PET-OMat-S (machine-learned potential) gives Ga2In3Al3P2As6 in Pm, #6 a bulk modulus of 61 GPa. PET-OMat-S (machine-learned potential) predicts that In3AlGa2P3As3 in P31m has a bulk modulus of 59 GPa. PET-MAD-S 1.6 (machine-learned potential) gives Ag2Na4SbAs in Amm2, #38 a bulk modulus of 27 GPa. PET-OMat-S (machine-learned potential) gives VHfO4 in P2_1/c, #14 a bulk modulus of 211 GPa.